DFT results

Compound; Theory; Remark; Result
GaSe co-doped with 10^17.3 cm⁻³ Cd and 10^19.5 cm⁻³ Te and grown at 900 °C with an anion share of 0.8; VASP (PBEsol with hybrid band edges); -; "log10 of the holes per cm³ 15.69; log10 of the compensating charge per cm³ 17.12; log10 of the solubility per cm³ 18.27; supersaturation -0.407 eV"
nitrogen-doped ZnSe with a dopant concentration of 10^19.5 cm⁻³, annealed at 450 °C after growth at 500 °C, an anion share of 0 and a hydrogen partial pressure of 10^−1 bar; VASP (PBEsol with hybrid band edges); -; "log10 of the holes per cm³ 17.07; supersaturation 0.0291 eV"
GaP–GaAs alloy (40% GaAs) with magnesium and tellurium doping levels of 10^18.8 and 10^18.6 cm⁻³, respectively, grown at 1000 °C (anion share 0.77, hydrogen pressure 10^−4 bar) and post-annealed at 600 °C; our DFT code (r²SCAN); -; "log10 of the holes per cm³ 18.37; log10 of the solubility per cm³ 18.95; supersaturation -0.0181 eV"
4H-SiC grown at T = 1600 °C with anion share 1 and doped with Al to 10^18 cm^-3; VASP (PBEsol with hybrid band edges); -; "log10 of the holes per cm³ 15.89; acceptor level 0.354 eV; log10 of the compensating charge per cm³ 13.18; supersaturation -0.985 eV"
magnesium-doped CuGaO2 with a dopant concentration of 10^15.8 cm⁻³, annealed at 775 °C after growth at 1100 °C, an anion share of 1, a copper share of 0.5 and a hydrogen partial pressure of 10^−2 bar; VASP (PBEsol); hydrogen from H2 or its compound with the anion, whichever gives it the lower chemical potential; "log10 of the holes per cm³ 20.86; log10 of the compensating charge per cm³ 19.14"
CdTe-based alloy (MgTe fraction: 8%, dopant: Li, doping level: 10^17/cm³, growth temp.: 800 °C, anion share: 0.65); VASP (PBEsol); -; "log10 of the holes per cm³ 17.18; acceptor level 0.0624 eV; log10 of the solubility per cm³ 21.10; supersaturation -0.857 eV"
CuScO2, doped with 10^19.85 cm⁻³ Mg, grown at 835 °C with anion share 0 and copper share 0; VASP (PBEsol with hybrid band edges); -; "log10 of the holes per cm³ 18.78; supersaturation 0.0896 eV"
GaSb–GaAs alloy (30% GaAs) doped with Zn to 10^19.35 cm⁻³, grown at 500 °C, anion share 0.6 and a hydrogen partial pressure of 10^−1 bar, with a post-growth anneal at 400 °C; VASP (PBEsol); -; "log10 of the holes per cm³ 19.35; acceptor level 0.0137 eV; log10 of the solubility per cm³ 20.57; supersaturation -0.540 eV"
Si:B (N_B = 10^19.45 cm⁻³, T_growth = 1200 °C); VASP (PBEsol with hybrid band edges); -; "log10 of the holes per cm³ 19.45; log10 of the compensating charge per cm³ 13.13; supersaturation -0.256 eV"
GaAs:Ge ([Ge] = 10^18.5 cm⁻³, growth temperature 480 °C, anion share 0.8); VASP (PBEsol with hybrid band edges); an upper limit; log10 of the holes per cm³ 0.0000
beryllium-doped BP with a dopant concentration of 10^19.7 cm⁻³, annealed at 700 °C after growth at 1100 °C, an anion share of 0.5 and a hydrogen partial pressure of 10^−1 bar; VASP (PBEsol with hybrid band edges); -; "log10 of the holes per cm³ 19.69; acceptor level 0.0792 eV; log10 of the solubility per cm³ 18.90; supersaturation 0.446 eV"
GaAs, doped with 10^18.8 cm⁻³ Zn, grown at 900 °C with anion share 1; VASP (PBEsol); -; "log10 of the holes per cm³ 18.79; acceptor level 0.0212 eV; log10 of the compensating charge per cm³ 17.12; supersaturation -0.947 eV"
GaAs doped with beryllium (10^17.3 cm⁻³) and boron (10^19.2 cm⁻³) and annealed at 725 °C following growth at 900 °C in 10^−1 bar of hydrogen with anion share 0.5; VASP (PBEsol); -; "log10 of the holes per cm³ 18.02; log10 of the solubility per cm³ 20.78; supersaturation 0.619 eV"
SiGe alloy (Ge fraction: 10%, dopant: Ga, doping level: 10^19.55/cm³, growth temperature: 900 °C); VASP (PBEsol with hybrid band edges); -; "log10 of the holes per cm³ 19.55; acceptor level 0.0396 eV; supersaturation -0.0410 eV"
GaAs with 17% AlAs, doped with 10^20.65 cm⁻³ Mg, grown at 900 °C with anion share 0.7; VASP (PBEsol with hybrid band edges); -; "log10 of the holes per cm³ 19.19; log10 of the solubility per cm³ 18.92; supersaturation 0.368 eV"
ZnTe:Cu ([Cu] = 10^19.2 cm⁻³, growth temperature 850 °C, anion share 1); VASP (PBEsol with hybrid band edges); -; "log10 of the holes per cm³ 18.46; log10 of the solubility per cm³ 19.72; supersaturation -0.184 eV"
ZnTe, doped with 10^16.5 cm⁻³ P, grown at 1000 °C with anion share 0.2; our DFT code (r²SCAN); -; "log10 of the holes per cm³ 18.08; log10 of the compensating charge per cm³ 12.93; log10 of the solubility per cm³ 20.45; supersaturation -1.60 eV"
WS2, doped with 10^20.7 cm⁻³ Nb, grown at 1050 °C with anion share 1; VASP (PBEsol with hybrid band edges); -; "log10 of the holes per cm³ 20.70; supersaturation 0.224 eV"
GaAs–AlAs alloy (25% AlAs) doped with Be to 10^18.35 cm⁻³, grown at 400 °C, anion share 1 and a hydrogen partial pressure of 10^−1 bar, with a post-growth anneal at 400 °C; our DFT code (r²SCAN); -; "log10 of the holes per cm³ 18.26; supersaturation -0.0609 eV"
GaSb doped with zinc (10^18.6 cm⁻³) and tellurium (10^17.55 cm⁻³) and annealed at 400 °C following growth at 400 °C in 10^−1 bar of hydrogen with anion share 1; VASP (PBEsol with hybrid band edges); -; "log10 of the holes per cm³ 18.56; log10 of the compensating charge per cm³ 17.45; log10 of the solubility per cm³ 20.21; supersaturation -0.217 eV"
SnS:Na ([Na] = 10^20.7 cm⁻³, growth temperature 700 °C, anion share 1); our DFT code (r²SCAN); -; "log10 of the holes per cm³ 20.71; acceptor level 0.00141 eV; supersaturation -0.0204 eV"
AlAs-based alloy (GaAs fraction: 30%, dopant: Be, doping level: 10^17.7/cm³, growth temp.: 590 °C, anion share: 0.7); VASP (PBEsol with hybrid band edges); -; "log10 of the holes per cm³ 17.58; acceptor level 0.0543 eV; supersaturation -0.325 eV"
Si with 18% Ge, doped with 10^19.35 cm⁻³ Ga, grown at 800 °C; HSE (25% exact exchange in Si, 33% in Ge) defect energies with mass action; -; "log10 of the holes per cm³ 19.35; log10 of the solubility per cm³ 19.58; supersaturation -0.100 eV"
MoSe2:Nb ([Nb] = 10^16.77 cm⁻³, growth temperature 440 °C, anion share 0); our DFT code (r²SCAN); -; "log10 of the holes per cm³ 16.71; acceptor level 0.0840 eV; log10 of the solubility per cm³ 19.72; supersaturation -0.758 eV"